{"compound": "BaSrLa2Au8", "space_group": "Immm", "method": "r2SCAN", "formation energy per atom [eV/atom]": -0.84}
{"compound": "Fe₃Ni₃Ga₂", "space_group": "Fmmm, no. 69", "method": "PBEsol", "remark": "doubtful: it relaxed to a cell whose proportions differ from the given one's by over 8%", "formation energy per atom [eV/atom]": -0.19}
{"compound": "Cd₂Hg₂S₃Te", "space_group": "Pc, no. 7", "method": "PBEsol", "formation energy per atom [eV/atom]": -0.36}
{"compound": "In₅AlN₆", "space_group": "Cmmm, no. 65", "method": "HSE06", "formation energy per atom [eV/atom]": 0.12}